Computed values

[ωB97X-D3(BJ)] SiBr4 + HI → SiBr3I + HBr (gas-phase protonolysis): Si–I internuclear separation for the new bond in the first-listed product = 2.39 Å, Mayer bond index for the Si-I bond formed in the first product = 1.25, Hirshfeld stockholder charge on the first product's silicon atom = 0.23 e, distance between the newly bonded H and Br atoms in the second product = 1.42 Å, Mayer bond order between the newly bonded H and Br atoms in the second product = 0.99
[r²SCAN] amorphous mixed oxide of indium, gallium and zinc in the atomic proportions 5:1:3, In atom (bonded to 6 O at 2.16 to 2.40 Å), defect-free, melt-quenched sample 1 (remark: such values missed their lab check, which had only other elements; a learned potential made the glass): ¹¹⁵In nuclear quadrupole coupling constant (C_Q) = 157 MHz, EFG tensor asymmetry = 0.54
[ωB97X-D3(BJ)] gaseous ZnEt(NHMe)⁻, doublet, anion of: ethyl(methylamido)zinc (remark: the ion is at best metastable): centre-to-ligand Zn–C distance = 2.034 Å, internuclear separation R(Zn–N) = 1.908 Å, ∠C–Zn–N = 126 °
[PBEsol] palladium (Pd) (Fm-3m), cadmium impurity atom on the (111) facet, substitutional Cd on a first-layer Pd site at the base of the {100}-microfaceted (A) step of unreconstructed (557), terrace width 13.4 Å, Cd spacing 8.2 Å along the step (remark: converged only to about 0.04 eV): work-function shift Δφ with respect to the clean surface = 0.00 eV
[optB88-vdW//r2SCAN+rVV10] bare ruthenium(0001), reaction Hthd → C11H19O2* + H* (by C-H scission; Hthd = 2,2,6,6-tetramethyl-3,5-heptanedione (enol)), in-plane cell area 1.57 nm² (remark: r2SCAN+rVV10 missed its lab check on barriers): activation barrier relative to the adsorbed state = 0.55 eV, E_TS relative to the separated reactants = -1.30 eV
[PBEsol ΔSCF on r2SCAN+rVV10 geometries] a-SiO2 functionalized with OH at 4.1 groups/nm², Si atom (bonded to 2 H, and to O of the surface) of intact adsorbed SiH2, adsorbed at an areal density of 0.69/nm² (remark: its lab check passed, but had no case like this; one small patch, and a learned potential made the glass; the surface is metastable, as it has a lower form; at best metastable, as a reacted form is lower): Si 2p3/2 BE (vs. E_vac of the adsorbate-free surface, one-point calibration to experiment) = 106.19 eV, Si 2p3/2 CLS relative to the substrate component = -2.39 eV
[rev-vdW-DF2] Ag adatom on free-standing O-doped 1H-TaS2 monolayer (one upper-face S replaced by O), adsorption site on approach from below: Q_B(Ag) = 0.49 e, local magnetic moment on the Ag atom from Hirshfeld partitioning = 0.00 μB, total magnetization = 0 μB, minimum Ag–S distance = 2.54 Å, minimum Ag–Ta distance = 3.21 Å
[B2GP-PLYP-D3(BJ)//ωB97X-D3(BJ)] gas-phase dissociative electron attachment e⁻ + BiMe → Bi⁻ + CH3 (remark: not checked against measurements): thermochemical onset at 0 K = 0.69 eV
[r2SCAN+rVV10] an O vacancy near the interface of amorphous SiO2 on amorphous InGaZnO4, 6.4 Å into the amorphous InGaZnO4 from interface 1, total charge 0, reaction: the O vacancy + H2 → 2 H on its cations (remark: one path at one site in one model; may include a change elsewhere in the stack; not checked against measurements): back-reaction barrier, E_b,rev = 1.26 eV
[RPBE on rescaled rev-vdW-DF2 geometries] Zn_Si defect 3.0 Å beneath the Co/Si-terminated (100) surface of CoSi (remark: the same calculation in rev-vdW-DF2 missed its lab check on pure metals; the clean slab may be magnetic): E_sub (Zn replacing Si, solid Zn and Si as references) = 1.24 eV
[ωB97M-V without VV10//ωB97X-D3(BJ)] gaseous ZrF4(OMe2), name: (dimethyl ether)tetrafluorozirconium (remark: not checked against measurements): isotropic static electronic polarizability = 9.98 Å^3
[r2SCAN+rVV10] bare tungsten(110), reaction [C4H10O3P]H* + Hf(OtBu)4 → [C4H10O3P]Hf(OtBu)3* + tBuOH (Hf(OtBu)4 = tetrakis(tert-butoxo)hafnium) at a full inhibitor layer of butylphosphonic acid (bound by BuPO3H2 → PC4H10O3* + ½ H2; 5.4 per nm²), in-plane cell area 1.48 nm² (remark: not checked against measurements; a lower path may exist; from a constrained structure, not a true saddle): E_TS relative to the separated reactants = 5.25 eV, activation barrier relative to the adsorbed state = 6.13 eV
[r²SCAN] titanium (Ti) (P6_3/mmc), migration of the Mn interstitial (remark: not checked against measurements; activation energies built on it missed their lab check): migration energy along [001] = 0.21 eV, E_m (3D) = 0.55 eV
[rev-vdW-DF2] Pb(C5H7O2)2(cr), molecular solid, P21/c, 4 f.u. per primitive cell: density ρ = 2.414 g/cm3, unique-axis lattice constant = 7.788 Å, lowest optical phonon frequency at q = 0 = 16 cm-1
[r2SCAN+rVV10] SiMe3Cl adsorbed on bare rutile SnO2(110), coverage 0.78 per nm², reacted: split into SiC3H9 (on O) and Cl (on Sn), 1 Si-Cl bond opened (remark: not checked against measurements; depends on the slab's thickness; other products may be lower): energy change on reactive adsorption of the gas-phase molecule (negative if exothermic) = -2.69 eV
[scalar-relativistic MP2] an isolated pair of neutral F and Al atoms, lowest electronic state found, classical scattering by the repulsive part of the potential, by centre-of-mass energy (remark: not checked against measurements): momentum transfer cross-section σ_mt at a collision energy of 100 eV = 2.11 Å², momentum transfer cross-section σ_mt at a collision energy of 300 eV = 1.10 Å², momentum transfer cross-section σ_mt at a collision energy of 1000 eV = 0.454 Å², momentum transfer cross-section σ_mt at a collision energy of 3000 eV = 0.181 Å²
[B3LYP-D4/C-PCM with no outer waters] [Fe(C2HO4)(H2O)5]²⁺(aq), octahedral, sextet, ligand bound by 1 carboxyl O, protonated at carboxyl O; ligand, in any protonation state: oxalate: highest harmonic frequency = 3800 cm-1
[r²SCAN] YAl3N4 (Cm), In_Al defect, alloy with ordered site occupancy, 2a crystallographic site with 4 adjacent nitrogen atoms, 1.96 Å away on average: indium Bader net charge at a total defect charge of 0 = 1.48 e, indium Bader net charge at a total defect charge of -2 = 0.53 e
[optB88-vdW//rev-vdW-DF2] MoCl5(a) + Si(a) → MoCl4(a) + SiCl(a) on tetragonal MoSi2(112) (Si-terminated) (remark: the same calculation in rev-vdW-DF2 missed its lab check; the surface itself rearranges; a lower path, on which other bonds change too, may exist; further bonds break past the saddle): barrier height from the separately adsorbed reactants = 0.75 eV
[PBEsol] clean Si(001)-2×1, band of the umbrella of SnH3 bonded to Si (one mode per cell) at the reacting site after the step SnH4(g) → SnH3* + H* (at the two atoms of one dimer (bare Si and bare Si)), 2.4 nm² cell (remark: the product may have lower forms): ω_harm = 616 cm-1
[r²SCAN] cuprite (red copper oxide), Si_i defect: shortest Si–O bond length, q = +2 = 1.71 Å, shortest Si–O bond length, q = +1 = 1.72 Å, shortest Si–O bond length, q = 0 = 1.67 Å, shortest Si–O bond length, q = -1 = 1.68 Å
[ωB97M-V//ωB97X-D3(BJ)] gas-phase fragmentation of the Rh(PF3)2⁻ anion to Rh(PF3)⁻ and neutral PF3 (remark: not checked against measurements): dissociation energy at 0 K = 2.59 eV
[ωB97M-V/SMD//B3LYP-D4] transition state in the aqueous cleavage of the Sn-O bond of Sn(OH)2F-OSn(OH)3 (a cluster model of SnO2) by acid hydrolysis with H3O⁺, 3 further explicit waters, etchant at 1 mol/L, hydrolysis; at this point: Sn-O breaks: Sn-O Wiberg bond order (bond to the leaving group) = 0.04, q_IAO(central Sn) = 2.04 e, IAO partial charge of the leaving oxygen atom = -0.89 e
[rev-vdW-DF2//r2SCAN+rVV10] AlMe2Cl adsorbed on bare rutile TiO2(110), associative (non-dissociative) adsorption at 0.87 nm⁻² (remark: not checked against measurements; depends on the slab's thickness): adsorption energy referenced to half a gas-phase [AlMe2Cl]2 molecule = -1.17 eV
[RPBE//rev-vdW-DF2] atomic C adlayer on Si/Ti-terminated Ti5Si3(0001), slab cell with a surface area of 1.44 nm² (remark: not checked against measurements; the surface itself rearranges; its magnetic state may differ from rev-vdW-DF2's): E_form per adsorbate (mean, 4.9 nm⁻², reference states CH4(g), H2(g)) = 0.82 eV, E_form per adsorbate (mean, 6.3 nm⁻², reference states CH4(g), H2(g)) = 1.11 eV, E_form per adsorbate (mean, 10.4 nm⁻², reference states CH4(g), H2(g)) = 1.55 eV, E_form per adsorbate (mean, 14.6 nm⁻², reference states CH4(g), H2(g)) = 1.79 eV
[RPBE ΔSCF on r2SCAN+rVV10 geometries] bare RuAl(110), surface Al atom (bonded to 6 Ru and 3 Al, and to N, C and Co of the adsorbate; 0.2 Å below the adsorbate-free surface's top heavy atom) beside intact adsorbed Co(CO)3(NO), coverage 1.00 per nm² (remark: its lab check passed, but had no case like this; at best metastable, as a reacted form is lower): Al 2p3/2 CLS relative to the substrate component = 0.76 eV
[r2SCAN+rVV10] NaCl-type MgO with 2 Be substituted for Mg per 16 formula units, one quasi-random cell, (001) film at 0% biaxial strain, space group Cm (remark: not checked against measurements): O contribution to the valence band maximum = 0.97, fraction of O character at the bottom of the conduction band = 0.50, fraction of Mg character at the bottom of the conduction band = 0.39, fraction of Be character at the bottom of the conduction band = 0.11
[collision-limit rate theory on PBE0-D3(BJ)//ωB97X-D3(BJ)] gas-phase ligand exchange Ti(N(CH3)2)2Cl2 + AlH3 → TiH(N(CH3)2)Cl2 + AlH2(N(CH3)2) (remark: not checked against measurements; no saddle was found, and the real rate may be far lower; the pair may be trapped as a complex): common logarithm of an upper bound on the second-order rate coefficient in cm³ molecule⁻¹ s⁻¹ at 100 °C in the infinite-pressure limit = -12.7, common logarithm of an upper bound on the second-order rate coefficient in cm³ molecule⁻¹ s⁻¹ at 200 °C in the infinite-pressure limit = -11.7, common logarithm of an upper bound on the second-order rate coefficient in cm³ molecule⁻¹ s⁻¹ at 300 °C in the infinite-pressure limit = -10.9, common logarithm of an upper bound on the second-order rate coefficient in cm³ molecule⁻¹ s⁻¹ at 400 °C in the infinite-pressure limit = -10.4
[CCSD(T)//ωB97X-D3(BJ)] gas-phase ion-pair dissociation e⁻ + MnO2F → MnO2⁺ + F⁻ + e⁻ (remark: not checked against measurements; some of this molecule's thresholds have a large triples correction; a ground state's spin is unsure; spin-contaminated): thermochemical onset at 0 K = 11.28 eV
[RPBE on rescaled r2SCAN geometries] copper dialuminide (CuAl2) (I4/mcm), freestanding 0.57 nm (110) film, 5 atomic planes, both surfaces truncated at the Al plane 1.35 Å above the next Al plane, ordered array of 4.9 O adatoms per nm² on the upper surface, current in the [1-1-1] direction at 300 K (remark: not checked against measurements): conductance per unit width in the ballistic limit = 3.07 G₀/nm, ballistic conductance per unit area = 0.413 ×10¹⁵ S/m², conductance per unit cross section relative to bulk in the ballistic limit = 0.425, conductivity normalised by its bulk value at the same constant τ = 0.300, ballistic conductance relative to the clean film along the same crystal direction = 0.394
[non-spin-polarized r2SCAN+rVV10//rev-vdW-DF2 in VASP] Ni(CH2CHCH2)(CH2CCH2)* dissociation into Ni(CH2CHCH2)* and CH2CCH2* on the NiSi2(111) surface (remark: the same calculation in rev-vdW-DF2 missed its lab check; these minima needn't be the lowest): E_a (forward, from the last local minimum before the TS) = 0.025 eV, activation energy for the back reaction from the local minimum just after the saddle point = 1.101 eV
[r²SCAN] InGaZnO4 in a low-density amorphous state at 5.53 g/cm³, In atom (bonded to 6 O; 3.37 Å from the defect) at an O vacancy holding one H (charge -1; as H on metal; the missing O was bonded to 1 In, 1 Ga and 1 Zn; nearest metals Zn at 1.8 Å, In at 2.4 Å, Ga at 2.8 Å, In at 2.9 Å and Zn at 3.0 Å) (remark: such values missed their lab check, which had only other elements; a learned potential made the glass; metals trap two of the electrons, and in HSE06 such forms are almost never as stable as charge +1; includes a lasting rearrangement of the glass): ¹¹⁵In nuclear quadrupole coupling constant (C_Q) = -160 MHz, EFG tensor asymmetry = 0.09